| crystal | symmetry | case | method | remark | work function [eV] |
|---|---|---|---|---|---|
| Sr2Sb | I4/mmm, no. 139 | (100) slab, 7.4 Å film | r2SCAN | - | 2.6 |
| Ta3Ru2Al | P4/mmm | (110) surface, 4.2 Å film | HSE06 | - | 4.4 |
| InPdBa | P2_13, no. 198 | (001) slab, 10.7 Å film | r2SCAN | - | 3.1 |
| Ir2Ti2Y | - | (100)-oriented film, about 8 Å thick (on the ordered crystal's own axes), with Rh for the outermost Ir | r2SCAN | doubtful | 3.8 |
| Al3AuSc2 | P6_3/mmc, no. 194 | (10-10) slab, 4.6 Å film | BEEF-vdW | - | 3.8 |
| PdRh2La2 | Immm, no. 71 | (100) slab, 9.1 Å film | r2SCAN+SOC | - | 3.0 |
| Zn3Ti | - | (0001)-oriented film, about 8 Å thick, with Ag for the outermost Zn | HSE06 | - | 4.6 |
| Cu4Ta5Ge4 | I4/m, no. 87 | (101) slab, 3.4 Å film | r2SCAN+SOC | - | 4.3 |
| Pt4RhV5 | P4/mmm, no. 123 | (110) slab, 7.6 Å film | vdW-DF3-opt1 | - | 5.0 |
| In3Hf5 | P4/mmm, no. 123 | (110) slab, 10.9 Å film | HSE06 | - | 4.0 |
| SnAg4Sb | P4/mmm, no. 123 | (110) slab, 5.2 Å film | r2SCAN+D3(BJ) | - | 4.5 |
| RbKPtTe2 | Imm2 | (100) surface, 10.0 Å film | r2SCAN+rVV10 | doubtful | 3.5 |